Simulation summary

## MoWC (No. 119)
SevenNet-l3i5 (machine-learned potential) results
E_f: -0.05 eV/atom

## MnBaO3 (No. 160), biaxial ε_∥ = +1.5%, (0001) plane
DFT (PBEsol) results
m_e*: 2.55 mₑ